DFT results

MoS2 (space group P63/mmc), 2H polytype, in shear on (0001) along [1-100], other stresses relaxed
functional: r²SCAN+rVV10
gap between the layers (at 0% shear strain): 3.103 Å
gap between the layers (at 1.4% shear strain): 3.104 Å
gap between the layers (at 2.4% shear strain): 3.111 Å
gap between the layers (at 3% shear strain): 3.116 Å
gap between the layers (at 3.5% shear strain): 3.118 Å
gap between the layers (at 4.4% shear strain): 3.134 Å